HISS + one-dimensional multiphonon theory with HSE06 coupling predicts that Bi substituting for Hf (BiHf) in monoclinic HfO<sub>2</sub> (spin state with total moment 1 μB for defect charge 0 and 0 μB for defect charge -1) (remark: one charge is never the lowest (negative U); the host also self-traps holes; other routes probably dominate; such values missed their lab check badly, and real capture can be far faster) has a direct multiphonon-emission cross section for valence-band hole capture at 300 K, q = -1 of 1.2e-21 cm².
DD-r²SCAN + one-dimensional multiphonon theory with HSE06 coupling predicts that a vacancy–O defect pair (V<sub>Si</sub>–O<sub>i</sub>) in diamond cubic Si (spin state with total moment 0 μB for defect charge 0 and 1 μB for defect charge -1) (remark: such values missed their lab check badly, and real capture can be far faster) has an electron capture cross-section σ<sub>n</sub> at 300 K via direct multiphonon emission, defect charge q = 0 before capture of 1.3e-15 cm².
HISS + one-dimensional multiphonon theory with HSE06 coupling gives an Al vacancy (VAl) in wurtzite AlN [P6<sub>3</sub>mc, #186] (spin state with total moment 2 μB for defect charge -1 and 1 μB for defect charge -2) (remark: from an extrapolated curve; other routes probably dominate; such values missed their lab check badly, and real capture can be far faster) a direct multiphonon-emission cross section for valence-band hole capture at 300 K, q = -2 of 5.2e-22 cm².
DD-r²SCAN + one-dimensional multiphonon theory with HSE06 coupling gives As substituting for N (AsN) in β-Si<sub>3</sub>N<sub>4</sub> (at the N site with 3 Si neighbors (average distance 1.74 Å), spin moment 0 μB in the -2 charge state and 1 μB in the -3 charge state) (remark: it has rearranged away from the named sites; one charge is never the lowest (negative U); the repulsion is overstated; such values missed their lab check badly, and real capture can be far faster) an electron capture cross-section σ<sub>n</sub> at 300 K via direct multiphonon emission, defect charge q = -2 before capture of 3.5e-20 cm².
r²SCAN + one-dimensional multiphonon theory with HSE06 coupling predicts that Mn on Ga's site next to a vacancy of Ga in wurtzite GaN [P63mc] (net spin 4 μB at charge +1 and 5 μB at charge 0) (remark: the spin is unsure; a lower electronic state was found; such values missed their lab check badly, and real capture can be far faster) has a direct multiphonon-emission cross section for valence-band hole capture at 300 K, q = 0 of 5.8e-15 cm².
DD-r²SCAN + one-dimensional multiphonon theory with HSE06 coupling gives W substituting for Si (WSi) in zinc-blende SiGe (ordered alloy, total magnetic moment 2 μB for q = 0 and 1 μB for q = -1) (remark: the same atoms are lower as another defect; the spin is unsure; such values missed their lab check badly, and real capture can be far faster) an electron capture cross-section σ<sub>n</sub> at 300 K via direct multiphonon emission, defect charge q = 0 before capture of 1.1e-15 cm².
HISS + one-dimensional multiphonon theory with HSE06 coupling gives Te substituting for O (TeO) in monoclinic ZrO<sub>2</sub> (at the O site with 3 Zr neighbors (average distance 2.09 Å), spin moment 0 μB in the 0 charge state and 1 μB in the -1 charge state) (remark: from an extrapolated curve; near or past the s-wave limit, so it only shows fast capture; such values missed their lab check badly, and real capture can be far faster) an electron capture cross-section σ<sub>n</sub> at 300 K via direct multiphonon emission, defect charge q = 0 before capture of 2.8e-14 cm².
DD-r²SCAN + one-dimensional multiphonon theory with HSE06 coupling predicts that Sb substituting for Al (SbAl) in corundum (Al<sub>2</sub>O<sub>3</sub>) (total magnetization (μB): 1 for q = -3, 0 for q = -4, metastable minimum for q = -4) (remark: one charge is never the lowest (negative U); an unsure charge correction; the repulsion is overstated; depends on where the coupling is taken; such values missed their lab check badly, and real capture can be far faster) has an electron capture cross-section σ<sub>n</sub> at 300 K via direct multiphonon emission, defect charge q = -3 before capture of 2.2e-23 cm².